Calculated properties

## antipolar orthorhombic (Pbca) HfO2 with Si on 6.25% of the cation sites, clamped to the polar phase's (001) plane at 0% biaxial strain, in its own lowest orientation, one quasi-random Hf30Si2O64 cell
r2SCAN+rVV10 results
effective coordination number (ECN) of Si: 4.6
average bond distance of Si to its bonded neighbors: 1.770 Å
effective coordination number (ECN) of Hf: 6.8
average bond distance of Hf to its bonded neighbors: 2.139 Å
effective coordination number (ECN) of O: 3.2
average bond distance of O to its bonded neighbors: 2.095 Å

## monoclinic Hf$_{0.5}$Zr$_{0.5}$O$_2$, space group P21/c, with Si substituted on 6.25% of the cation sublattice, clamped to the polar phase's (111) plane at +3% biaxial strain, in its own lowest orientation, one quasi-random Hf15Zr15Si2O64 cell
r2SCAN+rVV10 results
effective coordination number (ECN) of Si: 5.2
average bond distance of Si to its bonded neighbors: 1.792 Å
effective coordination number (ECN) of Hf: 6.6
average bond distance of Hf to its bonded neighbors: 2.124 Å
effective coordination number (ECN) of Zr: 6.6
average bond distance of Zr to its bonded neighbors: 2.135 Å